Calculated properties

r2SCAN+rVV10 on rev-vdW-DF2 geometries gives an ordered monolayer of the thiol C11H22S (R-SH → RS* + ½ H2, R = undec-10-enyl) on clean nickel (111) surface (coverage 4.81 molecules nm⁻², 1 per surface cell) (remark: not checked against measurements; uncertain by about 0.2 μB) a Δμ_spin of the ferromagnetic slab (coated − uncoated) of -0.6 μB per molecule.
r2SCAN+rVV10 on rev-vdW-DF2 geometries predicts that an ordered monolayer of the thiol C12H26S (R-SH → RS* + ½ H2, R = dodecyl) on bare Co(0001) (4.76 molecules per nm², 1 per cell) (remark: not checked against measurements; uncertain by about 0.2 μB) has a Δμ_spin of the ferromagnetic slab (coated − uncoated) of 0.0 μB per molecule.